Calculated properties

Compound	Method	Remark	Binding energy of the free neutral atom to the sheet (positive if bound) [eV]
substrate-free 1L 1T-PtS₂ containing an intralayer S interstitial	r2SCAN+rVV10	depends on the cell's size; the same atoms are lower as another defect; not checked against measurements	-0.58